First-principles data

orthorhombic MgSrBa<sub>2</sub>S<sub>4</sub> (Cmmm) was studied in DFT (r2SCAN) (remark: without LO-TO splitting), where its top optical phonon equals 280 cm⁻¹. Within DFT-PBEsol, LiLu2NbO6 (R3) (remark: without LO-TO splitting) is found to have a top optical phonon of 710 cm⁻¹. Within DFT (r2SCAN), rhombohedral ZnAl<sub>2</sub>GeO<sub>6</sub> (R3) (at the lattice parameters of Sc<sub>2</sub>ZnGeO<sub>6</sub>) (remark: without LO-TO splitting) is found to have a top optical phonon of 600 cm⁻¹. orthorhombic ordered In<sub>0.25</sub>Al<sub>0.75</sub>Sb (Pmm2) was studied in HISS (remark: without LO-TO splitting), where its top optical phonon equals 343 cm⁻¹.